{"formula": "AlCrS3", "sg": "Cmc21, No. 36", "xc": "r²SCAN+rVV10", "root-mean-square displacement of sulfur atoms along a at 298 K [Å]": 0.082, "rms displacement u_rms of S along [010] at T = 298 K [Å]": 0.095, "S c-axis RMS displacement at 298 K [Å]": 0.087}
{"formula": "CaSnO2S", "sg": "P4mm", "xc": "r2SCAN", "Ca c-axis RMS displacement at 298 K [Å]": 0.088, "rms vibrational amplitude of calcium in a direction perpendicular to c at 298 K [Å]": 0.080, "Sn c-axis RMS displacement at 298 K [Å]": 0.071, "rms vibrational amplitude of tin in a direction perpendicular to c at 298 K [Å]": 0.063, "O c-axis RMS displacement at 298 K [Å]": 0.094, "rms vibrational amplitude of oxygen in a direction perpendicular to c at 298 K [Å]": 0.076}
{"formula": "YZnF5", "sg": "C2/c, No. 15", "xc": "r2SCAN", "root-mean-square displacement of fluorine atoms along a at 298 K [Å]": 0.137, "rms displacement u_rms of F along [010] at T = 298 K [Å]": 0.134, "F c-axis RMS displacement at 298 K [Å]": 0.140}
{"formula": "ZrVO4", "sg": "P2/c, No. 13", "xc": "r²SCAN+U", "root-mean-square displacement of zirconium atoms along a at 298 K [Å]": 0.059, "rms displacement u_rms of Zr along [010] at T = 298 K [Å]": 0.055, "Zr c-axis RMS displacement at 298 K [Å]": 0.055, "root-mean-square displacement of vanadium atoms along a at 298 K [Å]": 0.053, "rms displacement u_rms of V along [010] at T = 298 K [Å]": 0.057, "V c-axis RMS displacement at 298 K [Å]": 0.059}